- InGaP₂ (P3m1, No. 156), uniaxial [0001] strain of +2%: r²SCAN energy relative to the unstrained cell 4.354 meV/atom, uniaxial stress, positive in tension 3.030 GPa